[r²SCAN] antiperovskite IrMn3N: K0 = 175 GPa
[r2SCAN+rVV10] Cd5SeS4 [Cmc21]: K0 = 61 GPa
[r²SCAN] CaS4Ti2 [P-1, No. 2]: K0 = 63 GPa
[r²SCAN] FeGaTa4 [P4/mmm, No. 123]: K0 = 192 GPa
[r²SCAN] Gd2Si2O7 [P21/c]: K0 = 113 GPa
[r²SCAN] Al5In3O12 [Ia-3d, No. 230]: K0 = 184 GPa
[r2SCAN+rVV10] NaCd3 [Fm-3m]: K0 = 42 GPa
[r2SCAN+rVV10] BiIn2Se4 [Imma]: K0 = 53 GPa